Simulation summary

B3LYP-D4/C-PCM gives the second intermediate in the aqueous cleavage of the Si-H bond of Si(SiH3)3-H (a cluster model of silicon) by OH⁻ with N(CH3)4⁺ (3 further explicit waters, etchant at 1 mol/L, its parts already together, associative path; at this point: with the bond broken and a new group on the center) a Si-H distance (bond to the leaving group) of 3.861 Å, a Si-O distance (new bond) of 1.662 Å and an angle between the new bond and the bond to the leaving group of 77 degrees.
r2SCAN gives 3C-SiC (space group F-43m) doped with 3.0×10²¹ cm⁻³ As occupying 6.25% of the C sites (periodically repeated neutral impurity with -43m point symmetry, at the pure host's r2SCAN lattice constants) (remark: not checked against measurements) a mean nearest-neighbor distance of As of 2.198 Å, a displacement of As from the lattice site of 0.00 Å and a mean nearest-neighbor distance of the replaced atom in the undoped host of 1.887 Å.
r²SCAN+rVV10 gives orthorhombic Pca2_1 Hf$_{0.5}$Zr$_{0.5}$O$_2$ with Gd and Sc on 3.12% and 3.12% of the cation sites and compensating V_O on 1.56% of the O sites (fully relaxed, single Hf$_{15}$Zr$_{15}$GdScO$_{63}$ SQS) (remark: not checked against measurements) a Hill bulk modulus of 215 GPa and a Hill shear modulus of 106 GPa.
r²SCAN+rVV10 with PBEsol's Born charges and ε∞ gives rutile TiO2 with 2 Al for Ti and 1 O vacancy in 8 formula units (lowest arrangement found, (101) film strained 50% of the way to the lattice of RuO2, space group P1, the ideal rutile cell's axes, single domain at 0 K and fixed strain) (remark: this method missed its lab check; undoped rutile TiO2 comes out much too soft) a lowest principal static permittivity of 28.0, a middle principal static permittivity of 31.3 and a highest principal static permittivity of 67.7.
scalar-relativistic PBE0 gives the fluorine–tellurium neutral-atom pair in isolation (lowest-energy state found, with respect to the isolated atoms) (remark: not checked against measurements) an interaction energy (0.2 Å apart) of 8544.7 eV, an interaction energy (0.25 Å apart) of 5260.6 eV, an interaction energy (0.3 Å apart) of 3467.3 eV, an interaction energy (0.35 Å apart) of 2416.1 eV, an interaction energy (0.4 Å apart) of 1735.3 eV and an interaction energy (0.45 Å apart) of 1258.8 eV.
HSE06 predicts that the platinum-hydrogen pair (Pt$_{\mathrm{Si}}$–H$_{\mathrm{i}}$) in diamond cubic Si (space group Fd-3m) (charge 0, spin 1/2, about Cs symmetry, nucleus: Pt with 1 H at 1.62 Å and 4 Si at 2.37 to 2.38 Å, part of the defect and with the most spin) (remark: transition-metal guests' couplings missed their lab check; the orbital term is left out, and may be large) has an axial ¹⁹⁵Pt hyperfine coupling b (A∥ = a + 2b) of 270 MHz.
ωB97M-V/SMD//B3LYP-D4 predicts that the second transition state in the aqueous cleavage of the Si-Si bond of Si(SiH3)2(OH)-SiH3 (a cluster model of silicon) by HF with H3O⁺ (3 further explicit waters, etchant at 1 mol/L, its parts already together, associative path; at this point: Si-Si breaks and 2 H transfers) has a Si-Si Wiberg bond order (bond to the leaving group) of 0.07, an intrinsic atomic orbital charge on the central Si of 1.11 e and an intrinsic atomic orbital charge on the leaving Si of -0.22 e.
RPBE//r²SCAN+rVV10 predicts that the etch step CH3Cl(g) → CH3 (on 1 Ge) + Cl (on 1 Ge) (CH3Cl breaking its C-Cl bond) on clean Ge(100) surface in the p(2×2) buckled-dimer reconstruction (simulation cell with a 1.28 nm² cross-section parallel to the surface) (remark: not checked against measurements) has an adsorption energy before reaction (negative if bound) of 0.12 eV and a reaction energy (from the separated reactants to the product) of -1.58 eV.
HSE06-D3(BJ)//r²SCAN+rVV10 gives the reaction Al* + PMe3(g) → Al(PMe3)* at a top Al atom (originally bonded to 5 F) on α-AlF$_3$ (11-20) surface (simulation cell with a 1.39 nm² cross-section parallel to the surface) (remark: not checked against measurements) a reaction energy of the ligand's uptake of -1.79 eV.
r²SCAN+rVV10 gives the 4-formula-unit SrTiO$_3$ perovskite supercell with 1 In substituted for Ti and 1 F for O (lowest-energy configuration found, zero stress, space group P1, pseudocubic axes with a ≤ b ≤ c) (remark: not checked against measurements; from finite fields, so perhaps 2-3% low) an optical permittivity along a of 4.79, an optical permittivity along b of 4.43 and an optical permittivity along c of 4.68.
ωB97M-V//ωB97X-D3(BJ) gives gaseous GaMe2(OSiMe3) (name: dimethyl(trimethylsiloxo)gallium) a share of the extra electron's orbital in the relaxed anion that lies outside the free atoms' occupied shells of 10 % and a root-mean-square radius of the extra electron's orbital in the relaxed anion of 2.2 Å.
HSE06-D3//r²SCAN+rVV10 gives adsorbed SiHCl$_3$ on alpha-quartz SiO$_2$(0001), 9.7 geminal SiOH/nm² (molecular adsorption, coverage 0.70 nm⁻²) (remark: the same calculation in r2SCAN+rVV10 missed its lab check) an adsorption energy (negative if bound) of -0.40 eV.
r²SCAN+rVV10 gives fluorinated β-Ga2O3(010), with 2.9 terminal F and 8.7 bridging F per nm² (remark: the surface is metastable, as it has a lower form; a thin slab's edges, which may be those of its other face) a valence band maximum relative to the vacuum level of -8.92 eV and a conduction band minimum relative to the vacuum level of -5.59 eV.
rev-vdW-DF2 predicts that one Zr atom on defect-free freestanding single-layer 1H-NbS$_2$ (adsorbed state, 48-atom supercell of the sheet) has a work function (on the atom's side) of 5.10 eV.
ωB97M-V//ωB97X-D3(BJ) predicts that the gas-phase dissociative ionization e⁻ + Ti(OEt)2 → Ti(OEt)⁺ + OEt + 2 e⁻ (remark: not checked against measurements; a structure keeps a stray imaginary mode) has a thermochemical threshold energy at 0 K of 10.82 eV.
LDA predicts that (Y, Ta) co-doped monoclinic ZrO$_2$ (P21/c) with 12.5% Y and 12.5% Ta on the cation sites (fully relaxed, single Zr$_{24}$Y$_4$Ta$_4$O$_{64}$ SQS) (remark: not checked against measurements) has an energy relative to the polar Pca21 phase of -24.1 meV per formula unit.
a collision-limit estimate on r²SCAN-D4//PBE0-D3(BJ) predicts that the gas-phase reaction LaCp3(PMe3) → LaCp3 + PMe3 (remark: not checked against measurements) has a log10 of an upper bound on the high-pressure rate constant in s⁻¹ (200 °C) of 9.4, a log10 of an upper bound on the high-pressure rate constant in s⁻¹ (300 °C) of 11.0 and a log10 of an upper bound on the high-pressure rate constant in s⁻¹ (400 °C) of 12.2.
rev-vdW-DF2 predicts that SiH adsorbed on the Rh(111) surface precovered with 7.0 × 10^14 SiCl/cm² (1.01 nm² of surface per periodic cell) has a net Bader charge on the adsorbate of 0.92 e, a work function change on adsorption of -0.17 eV and a highest harmonic wavenumber of the adsorbate of 2118 cm-1.
transition-state theory with Eckart tunneling on r²SCAN-D4//ωB97X-D3(BJ) predicts that the gas-phase addition reaction of MoO$_2$I$_2$ with SiH$_2$Cl$_2$ giving MoO(SiH$_2$ClO)ClI$_2$ (remark: not checked against measurements; may be far slower at low pressure) has a log10 of the rate constant in cm³ molecule⁻¹ s⁻¹ (100 °C, high-pressure limit) of -25.0, a log10 of the rate constant in cm³ molecule⁻¹ s⁻¹ (200 °C, high-pressure limit) of -23.0, a log10 of the rate constant in cm³ molecule⁻¹ s⁻¹ (300 °C, high-pressure limit) of -21.6 and a log10 of the rate constant in cm³ molecule⁻¹ s⁻¹ (400 °C, high-pressure limit) of -20.7.
HSE06 predicts that O vacancy decorated with 2 H atoms near the amorphous Al$_2$O$_3$/amorphous InGa$_3$Zn$_2$O$_8$ interface (1.2 Å from interface 1 on the amorphous Al$_2$O$_3$ side) (remark: one site in one model; a nearby site is lower; a lower state of another sort isn't counted; includes a wider rearrangement of the stack; a lower structure may be missing; the passivant doesn't stay bonded at the defect; its depth differs with its charge; not checked against measurements) has a passivation reaction energy (negative if exothermic) exchanging atoms with H2 molecules (Fermi level at mid-gap of amorphous InGa3Zn2O8) of -2.98 eV.
transition-state theory on r²SCAN+rVV10 predicts that a single Mo adatom on W(110) with Zr in a quarter of its top layer (remark: not checked against measurements; the added element's arrangement is assumed) has a rate per path of hopping in the easiest direction (25 °C) of 1.2e-23 s⁻¹, a rate per path of hopping in the easiest direction (100 °C) of 1.9e-16 s⁻¹, a rate per path of hopping in the easiest direction (250 °C) of 3.3e-08 s⁻¹ and a rate per path of hopping in the easiest direction (400 °C) of 0.0012 s⁻¹.
harmonic transition-state theory on rev-vdW-DF2 gives the reaction cyclo[C(CH3)(O)CHCHCHCHCH]* → CH3C(O)CHCHCHCHCH* on Mo(110) (remark: this method missed its lab check on barriers) a log10 of the forward rate constant in s⁻¹ (200 °C) of 8.6, a log10 of the forward rate constant in s⁻¹ (300 °C) of 9.4, a log10 of the forward rate constant in s⁻¹ (400 °C) of 10.0 and a log10 of the backward rate constant in s⁻¹ (300 °C) of 4.3.
r2SCAN predicts that Cu substituting for Al at the Σ3 (112)[1-10] symmetric tilt grain boundary in CsCl-type IrAl (one solute atom per 0.88 nm²) (remark: not checked against measurements) has a Rice-Wang change in the work of separation per solute atom (negative if embrittling) (solute at its most stable site on either fracture surface) of 1.02 eV, a change in the work of separation per area (solute at its most stable site on either fracture surface) of 0.19 J/m² and a free-surface segregation energy from a substitutional site in bulk IrAl (negative if bound) (solute at its most stable site on either fracture surface) of 0.89 eV.
r2SCAN gives an O atom (bonded to 1 In, 1 Ga and 2 Zn; 2.97 Å from the defect) at interstitial H (charge +1; as a hydroxyl; nearest metals Zn at 2.3 Å, Zn at 2.6 Å, In at 2.6 Å, In at 2.6 Å and Ga at 2.8 Å) in amorphous indium gallium zinc oxide with an atomic ratio of In:Ga:Zn = 5:1:3 (remark: not checked against measurements; a learned potential made the glass; without the cell's charged background, about 0.2 eV higher per unit of positive charge; with the core hole its sign may differ) an initial-state O 1s binding-energy shift (relative to its element's mean in the defect-free film) of -0.22 eV and an initial-state O 1s binding-energy shift (relative to the same atom without the defect) of 0.09 eV.
transition-state theory on rev-vdW-DF2//r²SCAN+rVV10 predicts that the reaction Mo(NtBu)2(NMe2)2 → MoC12H30N4* (in which the surface's N-Si bond parts; Mo(NtBu)2(NMe2)2 = bis(tert-butylimido)bis(dimethylamido)molybdenum) on amorphous Si3N4 with 4.3 NH2 and 4.3 NH per nm² (2.33 nm² cell, gas at 10 Pa) (remark: this method missed its lab check on sticking probabilities; its edge-sharing tetrahedra may be unusually reactive; one patch of a glass that a learned potential made; the slab has a lower form; with estimated vibrations) has a log10 of the rate constant of the reaction from the adsorbed state in s⁻¹ (250 °C) of -3.0.
HISS gives a nitrogen antisite on the aluminum site (NAl) in wurtzite AlN (total magnetic moment 0 μB for q = 0 and 1 μB for q = -1, metastable configuration at q = -1) (remark: a lower electronic state was found; such values missed their lab check) a vertical emission energy if radiative (electron capture at charge 0) of 0.27 eV, a vertical photoionization energy (electron release from charge -1) of 4.83 eV, a vertical emission energy if radiative (hole capture at charge -1) of 1.79 eV and a vertical photoionization energy (hole release from charge 0) of 6.34 eV.
r2SCAN predicts that an O atom (bonded to 1 In and 3 Zn; 3.05 Å from the defect) at an O vacancy holding one H (charge -1; as H on metal; the missing O was bonded to 4 Zn; nearest metals Zn at 1.9 Å, Zn at 2.1 Å, Zn at 2.1 Å, Zn at 2.8 Å and Zn at 3.0 Å) in amorphous indium gallium zinc oxide with an atomic ratio of In:Ga:Zn = 1:1:4 (remark: not checked against measurements; a learned potential made the glass; it may ionize in a larger cell; metals trap two of the electrons, and in HSE06 such forms are almost never as stable as charge +1; without the cell's charged background, about 0.2 eV higher per unit of positive charge; with the core hole its sign may differ) has an initial-state O 1s binding-energy shift (relative to its element's mean in the defect-free film) of -0.09 eV and an initial-state O 1s binding-energy shift (relative to the same atom without the defect) of 0.10 eV.
PBE0-D3(BJ)//ωB97X-D3(BJ) gives the gas-phase reaction e + CF$_3$CH$_2$CH$_3$ → C$_2$H$_5$⁺ + CF$_3$ + 2e (parent molecule: 1,1,1-trifluoropropane) a thermochemical threshold energy at 0 K of 12.28 eV.
HSE06 on r²SCAN geometries gives an In atom (bonded to 6 O at 2.10 to 2.44 Å) in amorphous indium gallium zinc oxide with an atomic ratio of In:Ga:Zn = 2:1:1 (undefected host, quenched structure no. 4) (remark: such values missed their lab check, which had only other elements; a learned potential made the glass) a quadrupole coupling C_Q of ¹¹⁵In of -187 MHz.
HSE06 (relaxed in HSE06) gives a-InGaZnO (In:Ga:Zn = 2:3:1) with one O atom replaced by N (O site, d(Ga–O) = 1.84, 1.85 Å and d(In–O) = 2.16 Å in the defect-free cell) (remark: a learned potential made the glass; not checked against measurements, and a related check on crystals missed; one site in one model) a transition level below conduction band (+1/0) of 1.85 eV, a transition level below conduction band (0/-1) of 0.96 eV, a transition level above valence band (+1/-1) of 1.39 eV, a transition level above valence band (+1/0) of 0.94 eV and a transition level above valence band (0/-1) of 1.83 eV.
r²SCAN on HSE06 geometries predicts that the vacancy-hydrogen pair (Vac$_{\mathrm{Zn}}$–H$_{\mathrm{i}}$) in B4 ZnO (charge 0, spin 1/2, about C1 symmetry, nucleus: O with 3 Zn at 2.00 to 2.01 Å, with the most spin) (remark: in a test radical the isotropic part was over 25% off the all-electron value) has an isotropic ¹⁷O hyperfine coupling a of -59.2 MHz and an axial ¹⁷O hyperfine coupling b (A∥ = a + 2b) of -72.3 MHz.
LDA gives polar orthorhombic (Pca21) Hf0.5Zr0.5O2 with Mn on 9.38% of the cation sites and compensating vacancies on 4.69% of the O sites (stress-free, one quasi-random Zr15Hf14Mn3O61 cell, single domain, axis 1 the long one and 3 along the polarization as counted from fluorite) (remark: not checked against measurements; the gap is narrow, which makes responses unsure) an elastic constant C44 of 64 GPa, an elastic constant C55 of 63 GPa and an elastic constant C66 of 91 GPa.